mBEEF run on L12 Fe3Pt (space group Pm-3m), V substituting for Fe, 1 in 24 (remark: doubtful: it includes the strain energy of another functional's geometry) finished: substitution energy E_sub = -0.84 eV
BLYP run on CdHgTe2 (space group P3m1, #156), Bi_Te defect (site 4 of 6), 1 of 24 replaced (remark: doubtful: it includes the strain energy of another functional's geometry) finished: substitution energy E_sub = 1.17 eV